reaction Co(tmeda)Cl2* → CoCl2* + tmeda* on Si-terminated CoSi2(111), tmeda: tetramethylethylenediamine | harmonic transition-state theory on rev-vdW-DF2 (remark: this method missed its lab check on barriers; the barrier may be far too high, as the path may not begin at the reactant's lowest pose; only an estimate, as no saddle converged) | log10 of the forward rate constant in s⁻¹ at 200 °C 7.4 | log10 of the forward rate constant in s⁻¹ at 300 °C 8.0 | log10 of the forward rate constant in s⁻¹ at 400 °C 8.5 | base-10 logarithm of the per-site reverse rate constant in s⁻¹ at 300 °C and unit coverages 0.2 | base-10 logarithm of the reactive sticking coefficient at 300 °C 0.0
interstitial Y in amorphous SiO2, energetically preferred site of each cell, arithmetic mean over cells | r²SCAN (remark: not checked against measurements; a learned potential made the glass) | (+/0) donor level above the valence band 4.73 eV
Hf2In5 (P4/mbm), relaxed using the r2SCAN functional | LAK + Boltzmann transport with a constant mean free path (remark: the same calculation in r2SCAN missed its lab check; so anisotropic that a polycrystal's value can lie far from the mean) | apparent carrier concentration from the magnitude of the mean Hall coefficient at 295 K 0.874 ×10²² cm⁻³ | μ_Hall/ℓ (T = 295 K, MFP ℓ in nm) 3.28 cm² V⁻¹ s⁻¹
reaction Ru(Me-amd)2(CO)2(g) + 4 NH3(g) → Ru(s) + 8 HCN(g) + 2 CO(g) + 11 H2(g), Me-amd: N,N'-dimethylacetamidinate | r2SCAN+rVV10//rev-vdW-DF2 (remark: this method missed its lab check, putting depositions too far uphill) | reaction energy without zero-point or thermal corrections 19.90 eV | free energy change of the reaction at 200 °C, 1 bar of each gas 6.60 eV | free energy change of the reaction at 300 °C, 1 bar of each gas 4.43 eV | free energy change of the reaction at 400 °C, 1 bar of each gas 2.25 eV
gas-phase dissociative ionization e⁻ + Si(vinyl)4 → Si(vinyl)3⁺ + C2H3 + 2 e⁻ | B2GP-PLYP-D3(BJ)//ωB97X-D3(BJ) (remark: not checked against measurements) | thermochemical reaction threshold ΔE(0 K) 10.03 eV
CH2CHCHC adsorbate on NbSi2(10-12), Si-terminated | RPBE//rev-vdW-DF2 (remark: the same calculation in rev-vdW-DF2 missed its lab check) | energy of formation from CH4(g) and H2(g) 5.13 eV
rutile MgF2 (P42/mnm), Mo on Mg's site, with the pure elements as reservoirs | rev-vdW-DF2 with HSE06 band edges (remark: not checked against measurements) | defect formation energy E^f for a mid-gap Fermi level 5.46 eV | q minimizing the formation energy E_f(q) at E_F = E_g/2 above the VBM 1 e
amorphous Ga-Zn oxide (Ga:Zn = 5:1), Zn atom (bonded to 4 O; to 5 O without the defect; 2.69 Å from the defect) at an O vacancy (charge +2; the missing O was bonded to 2 Ga and 2 Zn; nearest metals Ga at 2.2 Å, Ga at 2.4 Å, Zn at 2.5 Å, Zn at 2.7 Å and Ga at 3.0 Å) | r²SCAN (remark: not checked against measurements; a learned potential made the glass; includes a lasting rearrangement of the glass; without the cell's charged background, about 0.2 eV higher per unit of positive charge; with the core hole its sign may differ) | Zn 1s BE shift (initial state only) vs. mean Zn BE of the defect-free film 0.54 eV | initial-state zinc 1s core-electron binding energy minus that of the same atom without the defect 0.52 eV
polar orthorhombic (Pca21) Hf0.5Zr0.5O2 with Sc on 12.5% of the cation sites and compensating vacancies on 3.12% of the O sites, (111) film at 0% biaxial strain, one quasi-random Hf14Zr14Sc4O62 cell | LDA (remark: not checked against measurements; the polar phase is strongly distorted) | average clamped static dielectric constant 28.4 | out-of-plane static dielectric constant at fixed strain 26.8 | ⟨ε_∞⟩ 5.24 | static dielectric tensor component ε_11 at fixed strain, with 1 along the long axis a 21.6 | b-axis static k value at fixed strain 27.3 | static dielectric tensor component ε_33 at fixed strain, with 3 along the polar axis c 36.3
amorphous Si3N4 network, reaction Si-N + H2 → Si-H + H-N of one molecule with one Si-N bond, at the transition state for one representative 1.74 Å Si–N bond, attacked Si coordinated by 4 N, leaving N by 3 Si at 109° and 130° to that bond | r2SCAN+rVV10 (remark: a learned potential made the glass; the attacked bond doesn't fully break) | partial charge of the attacked silicon from Bader analysis 3.06 e | net Bader charge on the departing N -2.15 e | partial charge (Bader) on the attacking H of the molecule -0.56 e | net Bader charge on the transferring H 0.39 e
clean (110) surface of tungsten, reaction Hf(NMe2)4 → C8H23HfN4* + H* (by C-H scission; Hf(NMe2)4 = tetrakis(dimethylamido)hafnium) at a full inhibitor layer of 3-hexyne (bound by hexyne → C6H9* + ½ H2; 3.4 per nm²), surface cell area 1.48 nm² | r2SCAN+rVV10 (remark: an unconfirmed saddle) | Bader partial charge on the reacting W atom in the transition-state structure 0.12 e | Bader partial charge on the reacting C atom in the transition-state structure 0.58 e | Bader partial charge on the reacting H atom in the transition-state structure -0.31 e
Zr on W's site beside O on Se's site in free-standing monolayer 2H-WSe2 | r2SCAN+rVV10 (remark: a lower bound, as the guest's own compounds aren't counted; not checked against measurements) | E^f[X⁰] in the W-rich limit, with μ(Zr) from hcp Zr and μ(O) from O2(g) -4.24 eV | E^f[X⁰] in the Se-rich limit, with μ(Zr) from hcp Zr and μ(O) from O2(g) -5.05 eV
single gas-phase pair of neutral B and Ga atoms, lowest-lying state found, central collision (b = 0), energy in the centre-of-mass frame | scalar-relativistic Hartree-Fock (remark: not checked against measurements) | classical turning point at 1 eV 1.594 angstrom | classical turning point at 3 eV 1.475 angstrom | classical turning point at 10 eV 1.267 angstrom | classical turning point at 30 eV 1.001 angstrom | classical turning point at 100 eV 0.721 angstrom | classical turning point at 300 eV 0.524 angstrom
silicon-I, interstitial Cd, charge +1, spin 1/2, about Td symmetry, nucleus: Si with 4 Si at 2.35 to 2.36 Å, 4.72 Å from the atom with the most spin, mean of 4 alike | HSE (remark: this charge is never the stable one; probably depends on the cell's size; the isotropic part lacks core polarization) | smallest-magnitude principal value of the ²⁹Si hyperfine tensor -17.5 MHz | ²⁹Si hyperfine parameter A_2 (principal values ordered by magnitude) -17.5 MHz | ²⁹Si principal hyperfine coupling constant of largest magnitude -18.3 MHz
prereaction complex for the insertion NbF5(g) + SiF2(g) → Nb(SiF3)F4(g), singlet state | r2SCAN-D4//ωB97X-D3(BJ) (remark: not checked against measurements) | enthalpy relative to the separated reactants at 298 K -53.2 kJ mol⁻¹
bare TiN(100), ordered monolayer of the alkyne C10H18 (R-C≡CH → RCC* + ½ H2, R = octyl), 3.2 molecules per nm², 2 per cell | rev-vdW-DF2 (remark: this kind of calculation missed its lab check; such tilts were far too large) | average cant angle of the tails, measured from the surface normal 57.5 °
the gas-phase dissociative ionization e⁻ + Ir(MeCp)(cod) → Ir(MeCp)⁺ + cod + 2 e⁻, cod: 1,5-cyclooctadiene | B2GP-PLYP-D3(BJ)//ωB97X-D3(BJ) (remark: not checked against measurements) | thermochemical reaction threshold ΔE(0 K) 11.84 eV
Rh(CH2CHCHCH2)Cp adsorbed on Rh(211) precovered with 11.2 H per nm², supercell area of 1.78 nm² | RPBE//rev-vdW-DF2 (remark: the same calculation in rev-vdW-DF2 missed its lab check on clean surfaces; it binds differently on the clean surface) | adsorption energy difference from the bare surface (positive if weaker) 1.21 eV
splitting of chemisorbed SiHI3 into adsorbed SiHI2 and an iodine adatom on Si-terminated NiSi2(111) | harmonic transition-state theory on optB88-vdW//rev-vdW-DF2 (remark: the same calculation in rev-vdW-DF2 missed its lab check on barriers; the saddle is mainly another motion than the bond's breaking) | log10 of the forward rate constant in s⁻¹ at 200 °C 9.7 | log10 of the forward rate constant in s⁻¹ at 300 °C 10.3 | log10 of the forward rate constant in s⁻¹ at 400 °C 10.7 | base-10 logarithm of the per-site reverse rate constant in s⁻¹ at 300 °C and unit coverages 0.1 | base-10 logarithm of the reactive sticking coefficient at 300 °C -0.4
low-density non-crystalline InGaZnO4 (mass density 5.24 g/cm³), Zn atom (bonded to 4 O; 3.57 Å from the defect) at an O vacancy holding one H (charge +1; as H on metal; the missing O was bonded to 2 Ga and 1 Zn; nearest metals Ga at 1.9 Å, Zn at 2.7 Å, Ga at 3.1 Å, Zn at 3.2 Å and Ga at 3.3 Å) | r²SCAN (remark: such values missed their lab check; a learned potential made the glass) | ⁶⁷Zn NMR quadrupolar coupling parameter C_Q 23.3 MHz | electric field gradient asymmetry parameter 0.86
OH-terminated SiO2(101) (α-cristobalite, single silanols, 4.9 OH nm⁻²), etch step (*O)SiF3 + HBr(g) → *OH + SiBrF3(g) (HBr breaking the last Si-O back bond; once the site has reacted with 2 HF), cell area 1.63 nm² | r2SCAN+rVV10 (remark: not checked against measurements) | net energy change from isolated reactants to isolated products 0.46 eV | reaction energy from separated reactants to adsorbed products 0.04 eV | energy required to desorb the volatile reaction product 0.42 eV
reaction in water with H2O2 and Ge(OH)3(OGeF2(OH)) as reactants and GeF2(OH)(OOH) and Ge(OH)4 as products, un-ionized molecules at 1 M in pure water, without explicit solvation | ωB97M-V/SMD//B3LYP-D4 (remark: checked against only a few measurements) | ΔG at 25 °C 24.8 kJ mol⁻¹ | electronic energy of reaction 31.2 kJ mol⁻¹
CH3CHC* on Si-terminated TiSi2(021) (C49 phase, cell with a < c < b) | RPBE//rev-vdW-DF2 (remark: the same calculation in rev-vdW-DF2 missed its lab check) | energy of formation from CH4(g) and H2(g) 3.56 eV
gas-phase dissociative electron attachment e⁻ + SnH3(OiPr) → SnH3⁻ + OiPr | r2SCAN-D4//ωB97X-D3(BJ) (remark: not checked against measurements) | thermochemical reaction threshold ΔE(0 K) 1.26 eV
N_O defect in a-In-Ga-Zn-O with a cation ratio of In:Ga:Zn = 2:3:1, site: O, original bonds: O–Ga 1.84 Å, O–Ga 1.85 Å, O–In 2.16 Å | HISS (remark: a learned potential made the glass; not checked against measurements, and a related check on crystals missed; a single hole may be bound too weakly; one site in one model) | defect correlation energy U_eff 1.32 eV
the transition state in the aqueous cleavage of the Hf-N bond of Hf(NH2)3-NHHf(NH2)3 (a cluster model of a nitrogen-rich nitride of Hf) by acid hydrolysis with H3O⁺, 3 further explicit waters, etchant at 1 mol/L, hydrolysis; at this point: Hf-N breaks | ωB97M-V/SMD//B3LYP-D4 | bond order (Wiberg) of the Hf–N linkage to the departing fragment 0.08 | IAO charge on the central Hf atom 1.67 e | intrinsic atomic orbital (IAO) charge of the departing nitrogen -0.99 e
amorphous Al2O3 with 7.2 OH per nm², O atom (bonded to C and Ti; accepting an H bond from O; one of 3 alike) of intact adsorbed Ti(OMe)4, coverage 0.90 per nm² | HSE06 ΔSCF on r2SCAN+rVV10 geometries (remark: its lab check passed, but had no case like this; one small patch, and a learned potential made the glass; the surface is metastable, as it has a lower form) | O 1s core-level binding energy (CLBE, from the surface's pre-adsorption vacuum level, aligned to one measured peak) 537.11 eV | binding energy offset of the oxygen 1s photoemission peak from the substrate's own peak 1.12 eV
amorphous In-Ga-Zn-O (In:Ga:Zn = 2:1:1), O atom (neighbours Zn at 1.97 Å (which has 4 O), In at 2.02 Å (4 O), In at 2.23 Å (6 O), In at 2.48 Å (6 O); 2.42 Å from the defect) at an O vacancy (charge +1; the missing O was bonded to 2 In and 2 Zn; nearest metals Zn at 1.8 Å, Zn at 1.9 Å, In at 2.0 Å, In at 2.4 Å and Ga at 3.7 Å) | LAK on r2SCAN geometries (remark: a learned potential made the glass; it may ionize in a larger cell; this form is never the stable one in HSE06) | s contribution to the local spin moment in the PAW sphere 0.005 electrons | p-orbital spin population in the atom's PAW sphere 0.046 electrons
gas-phase reaction TiH4 + HF → TiH3F + H2 | PBE0-D3(BJ) (remark: not checked against measurements) | ΔH_rxn at 298 K -232.2 kJ mol⁻¹ | ΔS(298 K, 1 bar) for the reaction -10 J/(mol K)
Li2PtIn (F-43m) | r²SCAN | a 6.3282 angstrom
gas-phase dissociative electron attachment e⁻ + InMe2Br → InMe2 + Br⁻ | B2GP-PLYP-D3(BJ)//ωB97X-D3(BJ) (remark: not checked against measurements) | thermochemical reaction threshold ΔE(0 K) 0.58 eV
LiIr (P-6m2) | PBEsol + Boltzmann transport with electron-phonon scattering (remark: the same calculation in r2SCAN missed its lab check) | ρ_a(295 K), phonon-limited 5.82 uOhm cm | ρ_c(295 K), phonon-limited 1470 uOhm cm | resistivity due to phonon scattering at T = 295 K (1/σ_avg, with σ averaged over directions) 8.71 uOhm cm | electron mean free path λ at 295 K, from the ρλ product and the phonon-limited resistivity 8.08 nm